Calculated properties

VAlGe (Fdd2) by r²SCAN => net magnetization 0.0 Bohr magnetons per atom
C4H2Cl2N2 (P21/c) by r2SCAN+rVV10 => elastic stiffness C11 23.8 GPa, elastic stiffness C12 12.4 GPa, elastic stiffness C13 8.1 GPa, elastic stiffness C22 27.2 GPa, elastic stiffness C23 4.8 GPa, elastic stiffness C33 16.9 GPa
NiTi3Zr3Sb2 (P-62m) by r²SCAN => zirconium 4d occupation number per atom 3.3, Zr 4d-band center vs. E_F (occupied states) -1.89 eV, titanium 3d occupation number per atom 2.9, Ti 3d-band center vs. E_F (occupied states) -1.38 eV, nickel 3d occupation number per atom 8.7, Ni 3d-band center vs. E_F (occupied states) -2.56 eV
C10H8Br2CdCl2N2 (P2_1/c) by r2SCAN+rVV10 => nitrogen 2p occupation number per atom 3.6, N 2p-band center vs. VBM (occupied states) -4.36 eV, hydrogen 1s occupation number per atom 0.7, H 1s-band center vs. VBM (occupied states) -6.10 eV, cadmium 4d occupation number per atom 10, Cd 4d-band center vs. VBM (occupied states) -6.84 eV
TlCsIBr (R3m) by HSE => calculated band-gap energy 3.9 eV
BiIn3Pd12 (P4/mmm) by r²SCAN => ⟨V_Bader⟩(Pd) 16.5 Å^3, ⟨V_Bader⟩(In) 14.7 Å^3, ⟨V_Bader⟩(Bi) 18.3 Å^3
Nb3Ta2C4 (C2/m) by r²SCAN => reflectivity at 450 nm 49 %, reflectivity at 550 nm 51 %, reflectivity at 633 nm 55 %, reflectivity at 650 nm 56 %
NiGa5 (I4/mcm) by r²SCAN => ⟨V_Bader⟩(Ni) 13.5 Å^3, ⟨V_Bader⟩(Ga) 16.2 Å^3